* Zn₂Ge₂AsP₃(0 0 1) [C2], terminated by a half layer of As, with Zn beneath: r²SCAN outward relaxation of surface As atoms relative to the slab center -0.20 Å